Crystal & System & Method & Remark & Isotropic ¹⁷O hyperfine coupling [MHz] & Principal ¹⁷O hyperfine value (smallest in size) [MHz] & Principal ¹⁷O hyperfine value (middle in size) [MHz] & Principal ¹⁷O hyperfine value (largest in size) [MHz] \\
\hline
In-Ga-Zn oxide (amorphous, 3:1:1 metal atomic ratio) & O atom (neighbours Zn at 1.96 Å (which has 4 O), Zn at 2.06 Å (4 O), In at 2.10 Å (6 O), In at 2.21 Å (7 O); H at 2.28 Å; 2.28 Å from the defect) at interstitial H (charge 0; as H on metal; nearest metals Zn at 1.7 Å, Zn at 2.0 Å, In at 2.9 Å, In at 3.0 Å and In at 3.2 Å) & HSE06 on r2SCAN geometries & a learned potential made the glass; the structure isn't a minimum in HSE06; this form is never the stable one in HSE06 & -27.9 & -14.2 & -14.3 & -55.2 \\